| Formula | Space group | Case | Method | Remark | Result |
|---|---|---|---|---|---|
| Hf₂RhAl₃ | R3̄m | Vac_{Al}[0] center, 24-site supercell | PBEsol | - | near-Fermi-level density of states (DOS, window half-width ≈ 0.4 eV) 0.797 states/eV per atom |
| Ti₉ZnIn₂ | P4/mmm | - | SOGGA | - | near-Fermi-level density of states (DOS, window half-width ≈ 0.4 eV) 1.300 states/eV per atom |
| RuAsO₄ | I4₁md | Vac_{As}[0] center, 24-site supercell | HSEsol | doubtful: the run may have ended in a false, metastable or unconverged electronic or spin state | near-Fermi-level density of states (DOS, window half-width ≈ 0.4 eV) 0.191 states/eV per atom |
| TaW₃S₇Se | Cm | Sb_{S} center (site 2 of 7), 1 of 14 replaced | optB88-vdW | - | near-Fermi-level density of states (DOS, window half-width ≈ 0.4 eV) 0.414 states/eV per atom |
| Sc6IrSb2 | P31m | neutral Sb vacancy, 27-atom cell | r2SCAN+SOC | - | near-Fermi-level density of states (DOS, window half-width ≈ 0.4 eV) 1.032 states/eV per atom |
| CoNi₂ | I4₁/amd | - | BEEF-vdW | - | near-Fermi-level density of states (DOS, window half-width ≈ 0.4 eV) 1.245 states/eV per atom; electron spin polarization in an energy window around EF -74.43 %; maximum spin magnetic moment on a single atom 1.727 Bohr magnetons |
| ZnSbN | Cm | - | HSE06+D3(BJ) | doubtful: the average over energy may be far from the value at the Fermi level itself, and can even change the other way | near-Fermi-level density of states (DOS, window half-width ≈ 0.4 eV) 0.161 states/eV per atom |
| Ta₃AlB₈ | P6/mmm | Nb_{Ta} center (site 1 of 2), 1 of 12 replaced | MS0 | - | near-Fermi-level density of states (DOS, window half-width ≈ 0.4 eV) 0.238 states/eV per atom |
| Ca4LaY3Te8 | R-3m | Br substituting for Te (next to 3 Ca, 1 La and 2 Y), 1 in 16 | LDA | - | near-Fermi-level density of states (DOS, window half-width ≈ 0.4 eV) 0.452 states/eV per atom |
| Ti6PdSb | Pm-3 | Mg substituting for Ti, 4.17% Mg | r2SCAN+SOC | - | near-Fermi-level density of states (DOS, window half-width ≈ 0.4 eV) 1.069 states/eV per atom |
| Zr₂TiNb₃N₆ | P3m1 | Vac_{N}[0] center (site 5 of 6), 48-site supercell | HSE06 | - | near-Fermi-level density of states (DOS, window half-width ≈ 0.4 eV) 0.275 states/eV per atom |
| HfZr7N8 | P-6m2 | C substituting for N (site 2 of 4), 12.5% C | HSE06 | - | near-Fermi-level density of states (DOS, window half-width ≈ 0.4 eV) 0.191 states/eV per atom |
| RhIr₂Te₆ | C2/m | Sb_{Ir} center, 1 of 12 replaced | PBEsol | - | near-Fermi-level density of states (DOS, window half-width ≈ 0.4 eV) 0.335 states/eV per atom |
| Pt₃S₄ | Pm3̄n | - | PBEsol | - | near-Fermi-level density of states (DOS, window half-width ≈ 0.4 eV) 1.052 states/eV per atom |
| ZnSn₄ | C2/c | Vac_{Sn}[0] center, 30-site supercell | PBEsol | - | near-Fermi-level density of states (DOS, window half-width ≈ 0.4 eV) 0.479 states/eV per atom |
| Sr3SbO6 | R-3 | - | HSE06 | - | near-Fermi-level density of states (DOS, window half-width ≈ 0.4 eV) 0.588 states/eV per atom |
| Ca₂Au₄AgAl₃ | P4̄m2 | Vac_{Ca}[0] center, 30-site supercell | r2SCAN+rVV10 | - | near-Fermi-level density of states (DOS, window half-width ≈ 0.4 eV) 0.394 states/eV per atom |
| L12-ordered Fe₃Pt | - | W_{Pt} center, 1 of 8 replaced | PBEsol+SOC | - | near-Fermi-level density of states (DOS, window half-width ≈ 0.4 eV) 1.261 states/eV per atom; total spin moment per cell 58.69 Bohr magnetons; maximum spin magnetic moment on a single atom 2.480 Bohr magnetons; max. abs. orbital moment on a single atom 0.081 Bohr magnetons |
| MgCuO₂ | Cmme | - | r2SCAN | - | near-Fermi-level density of states (DOS, window half-width ≈ 0.4 eV) 0.270 states/eV per atom |
| NiAs-type AlP | P63/mmc | - | MN12-SX | - | near-Fermi-level density of states (DOS, window half-width ≈ 0.4 eV) 0.097 states/eV per atom |
| ordered Ta₀.₁₈₇₅Nb₀.₈₁₂₅ | Amm2 | - | HSE06 | - | near-Fermi-level density of states (DOS, window half-width ≈ 0.4 eV) 1.142 states/eV per atom |
| Fe6B2Ge | Immm | Al substituting for B (next to 1 B and 8 Fe), 1 in 8 | r2SCAN | - | near-Fermi-level density of states (DOS, window half-width ≈ 0.4 eV) 0.606 states/eV per atom; electron spin polarization in an energy window around EF -37.89 %; total spin moment per cell 53.03 Bohr magnetons; maximum spin magnetic moment on a single atom 2.612 Bohr magnetons |
| PdCu₂In | P4/mmm | - | AM05 | - | near-Fermi-level density of states (DOS, window half-width ≈ 0.4 eV) 0.359 states/eV per atom |
| MoPt6Ni5 | Cmmm | Fe substituting for Pt (next to 2 Mo, 6 Ni and 4 Pt), 1 in 18 | PBEsol | - | near-Fermi-level density of states (DOS, window half-width ≈ 0.4 eV) 1.166 states/eV per atom; electron spin polarization in an energy window around EF -24.96 %; total spin moment per cell 9.815 Bohr magnetons; maximum spin magnetic moment on a single atom 2.707 Bohr magnetons |